transition state of the gas-phase oxygen transfer Ir(acac)(cod) + N2O → IrO(acac)(cod) + N2, triplet path; acac: acetylacetonate, cod: 1,5-cyclooctadiene by ωB97X-D3(BJ) => magnitude of the imaginary frequency 494 cm-1, total Hirshfeld charge on the first reactant's atoms 0.37 e, net spin population on the first reactant's atoms 0.83